NiPtAl2 (P4/mmm), +0.8% uniaxial strain along [001] by LDA → density of states within about 0.2 eV of the Fermi level 0.425 states/eV per atom, mean Fermi velocity 6.465 10⁵ m/s
Co2NiRu5 (I4/mmm) by PBEsol → density of states within about 0.2 eV of the Fermi level 1.288 states/eV per atom, spin polarisation near the Fermi level 4.72 %, largest spin moment on one atom 0.575 μB
rhombohedral V2O3, (10-10) plane strained biaxially by -2.4% by PBEsol → density of states within about 0.2 eV of the Fermi level 0.378 states/eV per atom, spin polarisation near the Fermi level 38.94 %, largest spin moment on one atom 0.837 μB [experimental value: unstrained V2O3 (R-3c): ordered moment 1.2 μB (for V)]
BaCu2As2 (P4/mmm), on the lattice of BaPd2As2 by HSE06 → density of states within about 0.2 eV of the Fermi level 0.302 states/eV per atom
Zr3S4Te2 (P-3m1) by LDA+SOC → density of states within about 0.2 eV of the Fermi level 0.269 states/eV per atom
Ge3C (P3m1), (10-10) plane strained biaxially by -1.6% by HSE06 → density of states within about 0.2 eV of the Fermi level 0.095 states/eV per atom
HfTiCoNi (Amm2), constrained to the HfZrCoNi lattice by HSE06 → density of states within about 0.2 eV of the Fermi level 0.683 states/eV per atom, mean Fermi velocity 3.086 10⁵ m/s
Y2PtPd (Fm-3m) by r2SCAN → density of states within about 0.2 eV of the Fermi level 0.536 states/eV per atom, mean Fermi velocity 7.021 10⁵ m/s, Drude plasma energy (mean over directions) 6.014 eV, resistivity times mean free path, ρλ (mean over directions) 10.20 10⁻¹⁶ Ω m²
C40 VSi2 (P6_222), uniaxial [11-20] strain of +1.2% by OFR2 → density of states within about 0.2 eV of the Fermi level 0.559 states/eV per atom, energy relative to the unstrained cell 1.840 meV/atom, uniaxial stress, positive in tension 4.291 GPa
Cu2GeTe3 (Imm2), uniaxial ε_[001] = -2.25%, ε⊥ = 0 by r2SCAN+SOC → density of states within about 0.2 eV of the Fermi level 0.141 states/eV per atom, energy relative to the unstrained cell 3.199 meV/atom, uniaxial stress, positive in tension -1.714 GPa
Pd5Sn (C2), on the lattice of Ag5Sn by AM05 → density of states within about 0.2 eV of the Fermi level 0.777 states/eV per atom
Hf4NiZn (Cmmm) by PBEsol → density of states within about 0.2 eV of the Fermi level 0.553 states/eV per atom, shear modulus (Hill average) 54.97 GPa, Young's modulus (Hill average) 144.7 GPa, Poisson's ratio (Hill average) 0.316, longitudinal speed of sound in a polycrystal 3.999 km/s, transverse speed of sound in a polycrystal 2.075 km/s
Nb2Pd (I4/mcm) by MS2 → density of states within about 0.2 eV of the Fermi level 1.087 states/eV per atom
TaRuRhAl (I-4m2) by r2SCAN+SOC → density of states within about 0.2 eV of the Fermi level 0.305 states/eV per atom, mean Fermi velocity 5.762 10⁵ m/s
TaCr (Pm-3m) by MS2 → density of states within about 0.2 eV of the Fermi level 0.957 states/eV per atom, mean Fermi velocity 4.950 10⁵ m/s
La2Ag2O5 (C2/m), under an applied pressure of 2 GPa by HSE12s → density of states within about 0.2 eV of the Fermi level 0.192 states/eV per atom
hcp Mg by AM05 → density of states within about 0.2 eV of the Fermi level 0.405 states/eV per atom, mean Fermi velocity 9.111 10⁵ m/s, Drude plasma energy (mean over directions) 7.661 eV, Drude plasma energy (in the basal plane) 7.544 eV, Drude plasma energy (along c) 7.888 eV, resistivity times mean free path, ρλ (mean over directions) 9.521 10⁻¹⁶ Ω m²
Pt2AuCu (P4mm) by rev-vdW-DF2 → density of states within about 0.2 eV of the Fermi level 0.929 states/eV per atom, mean Fermi velocity 3.884 10⁵ m/s
TiMo2Mn (F-43m) by r2SCAN → density of states within about 0.2 eV of the Fermi level 0.749 states/eV per atom, mean Fermi velocity 3.963 10⁵ m/s
BaAlGaSn2 (I-4m2), on the lattice of BaMgGaSn2 by r2SCAN → density of states within about 0.2 eV of the Fermi level 0.352 states/eV per atom, Drude plasma energy (mean over directions) 4.609 eV, Drude plasma energy (in the basal plane) 4.779 eV, Drude plasma energy (along c) 4.248 eV, resistivity times mean free path, ρλ (mean over directions) 20.21 10⁻¹⁶ Ω m², resistivity times mean free path, ρλ (in the basal plane) 19.62 10⁻¹⁶ Ω m²
Al4PN2Sb (Pm) by HSE06 → density of states within about 0.2 eV of the Fermi level 0.097 states/eV per atom
Ru3Ga (Fm-3m) by LDA → density of states within about 0.2 eV of the Fermi level 1.083 states/eV per atom, mean Fermi velocity 2.111 10⁵ m/s, spin polarisation near the Fermi level 1.01 %, shear modulus (Hill average) 40.00 GPa, Young's modulus (Hill average) 114.6 GPa, elastic constant C11 285.2 GPa
Nb6PtGa (Pm-3) by LDA → density of states within about 0.2 eV of the Fermi level 1.467 states/eV per atom
FeB-type HfSi, (100) plane strained biaxially by +1% by TASK → density of states within about 0.2 eV of the Fermi level 0.186 states/eV per atom
CuPtF6 (R-3), uniaxial ε_[0001] = +2%, ε⊥ = 0 by PBEsol → density of states within about 0.2 eV of the Fermi level 0.684 states/eV per atom, spin polarisation near the Fermi level -99.81 %, largest spin moment on one atom 0.656 μB, energy relative to the unstrained cell 1.366 meV/atom, uniaxial stress, positive in tension 1.752 GPa
Ti4Ru (I4/m) by HSE06 → density of states within about 0.2 eV of the Fermi level 0.938 states/eV per atom
Au7Zn (Fm-3m) by r2SCAN → density of states within about 0.2 eV of the Fermi level 0.297 states/eV per atom
CoPd2Si6 (P-3m1) by SCAN → density of states within about 0.2 eV of the Fermi level 0.170 states/eV per atom
Ag2NiSn (P4/mmm) by BLYP → density of states within about 0.2 eV of the Fermi level 0.591 states/eV per atom, mean Fermi velocity 5.840 10⁵ m/s
Ti4TaPd3 (P4/mmm) by LDA → density of states within about 0.2 eV of the Fermi level 1.190 states/eV per atom
LaAgZn2 (R-3m) by WC → density of states within about 0.2 eV of the Fermi level 0.899 states/eV per atom, mean Fermi velocity 4.038 10⁵ m/s
HfPt2Si2 (I4/mmm), constrained to the HfNi2Si2 lattice by HSE06 → density of states within about 0.2 eV of the Fermi level 0.388 states/eV per atom